Formula & Space group & System & Method & Remark & Result \\
\hline
amorphous In-Ga-Zn oxide (In:Ga:Zn = 2:1:1) & - & O atom (of a hydroxyl; neighbours Zn at 2.06 Å (which has 5 O), Ga at 2.08 Å (5 O), In at 2.12 Å (6 O); H at 0.997 Å; 1.0 Å from the defect) at interstitial H (charge +1; as a hydroxyl; nearest metals Zn at 2.5 Å, Ga at 2.5 Å, In at 2.6 Å, Ga at 2.7 Å and In at 2.8 Å) & r2SCAN ΔSCF & a learned potential made the glass; without the cell's charged background, about 0.2 eV higher per unit of positive charge & core-level O 1s binding-energy shift (relative to its element's mean in the defect-free film) 1.61 eV \\
IGZO & P2/m, No. 10 & Al-for-Zn substitution, Ga and Zn ordered in rows, charge +1, atom: O with 2 Ga at 1.91 Å, 1 Zn at 2.02 Å and 1 Al at 2.24 Å, 2.2 Å from the defect & PBEsol ΔSCF on r2SCAN geometries & such values missed their lab check & core-level O 1s binding-energy shift (relative to the same site in the perfect crystal) 0.76 eV; core-level O 1s binding-energy shift (relative to the mean over O's sites in the perfect crystal) 1.03 eV \\